Calculated properties

At the HSE06 level, Au3SBr [Pmma] shows a theoretical energy gap of 2.05 eV.

At the r2SCAN level, Ta$_{2}$VC$_{2}$ [R-3m, rhombohedral] shows a theoretical energy gap of 0.00 eV.

At the r2SCAN+rVV10 level, K2AuRhCl6 [Fm-3m] shows a net magnetization of 0.00 Bohr magnetons per atom.

According to PBEsol, SmMnCoSi$_{2}$ [I-4m2, tetragonal] (remark: 4f moments left out) has a net magnetization of 0.00 Bohr magnetons per atom.

At the r2SCAN+U level, Ni2FeSbO6 [R3] shows an energetic preference for ferromagnetism over the lowest-lying alternative ordering of -41 meV per magnetic atom.

According to r2SCAN+U+rVV10, Rb$_{2}$MoI$_{2}$Cl$_{4}$ [I4/mmm, tetragonal] has a theoretical minimum direct energy gap of 0.96 eV.

According to r2SCAN, Pd$_{2}$AgSn$_{6}$ [Immm, orthorhombic] has a theoretical energy gap of 0.00 eV.

At the r2SCAN level, ScCo$_{3}$C [Cmcm, orthorhombic] shows a volume of 12.3 Å³ per atom.

At the r2SCAN level, MnRhPtSn [I-4m2] shows a ρ$_{calc}$ of 12.45 g/cc, an E$_{compound}$ − E$_{competing}$ phases of 70 meV/atom, a cohesion energy of 4.97 eV/atom and a density of states at the Fermi level of 0.29 per eV per atom.

At the r2SCAN level, AcThTaO6 [Cmc21] shows a ρ$_{calc}$ of 9.34 g/cc, an E$_{compound}$ − E$_{competing}$ phases of 23 meV/atom and a cohesion energy of 7.56 eV/atom.

At the r2SCAN+rVV10 level, Cs$_{2}$Li$_{2}$TiSe$_{4}$ [P4$_{2}$/mcm, tetragonal] shows a ρ$_{calc}$ of 4.00 g/cc and a cohesion energy of 3.79 eV/atom.

At the r2SCAN level, CaCuO$_{2}$ [Cmmm, orthorhombic] shows an E$_{f}$ of -1.95 eV/atom.